Simulation summary

Calculations on the Co-decorated Σ7(321)/[$\bar{1}$11] STGB in fcc-Ir (substituting for Ir, 3.62 solute atoms per nm²) with GGA-PBEsol yield a magnetic moment of the Co solute of 1.30 μB.